First-principles data

Q: What does PBEsol give for the (0001) surface of Rh7Ni2 (space group P-31m) (12.8 Å film)?
A: The surface energy is 2.29 J/m2.

Task: estimate the HISS result for the (010) face of CsKC$_{2}$ (cesium potassium carbide) (space group Pnma) (11.7 Å film) (remark: doubtful: it includes the strain energy of another functional's geometry).
Answer: surface energy 0.26 J/m2

Q: What does r2SCAN give for the (11-20) face of intermetallic BaAuSn (space group P-6m2) (9.8 Å film)?
A: The surface energy is 0.70 J/m2.

Q: What does PBEsol give for the (11-20) surface of IrCo2 (space group P-6m2) (3.9 Å film) (remark: not the ground state)?
A: The surface energy is 2.99 J/m2.